DFT results

crystal  system  functional  remark  ¹¹⁵In NQCC (C_Q) [MHz]
am-InGaZnO4  In atom (bonded to 6 O; 3.94 Å from the defect) at an O vacancy holding one H (charge -1; as H on metal; the missing O was bonded to 1 Ga and 3 Zn; nearest metals Zn at 1.8 Å, Zn at 1.9 Å, Zn at 2.0 Å, Ga at 3.0 Å and In at 3.3 Å)  HSE06 on r2SCAN geometries  such values missed their lab check, which had only other elements; a learned potential made the glass; it may ionize in a larger cell; metals trap two of the electrons, and in HSE06 such forms are almost never as stable as charge +1  165